First-principles data

formula & space group & method & remark & result \\
\hline
HfTiV$_2$Si$_4$ & Pmmm, no. 47 & PET-MAD-S 1.6 (machine-learned potential) & without LO-TO splitting & highest zone-center phonon frequency 376 cm⁻¹ \\
HgLaTe$_2$ & R-3m, no. 166 & DFT (PBE) & - & density 6.904 g/cm³; mean distance to the nearest neighbour 3.264 Å; lattice constant a 4.628 Å; lattice constant c 23.14 Å; mean distance from the Hg site to its 6 nearest neighbours 3.361 Å \\
Co$_2$AsSb & Cm, no. 8 & DFT (PBEsol) & - & volume 14.7 Å³ per atom \\
Ta$_2$Nb$_2$CrWN$_6$ & P-6, no. 174 & PET-OMat-S (machine-learned potential) & - & volume 11.1 Å³ per atom \\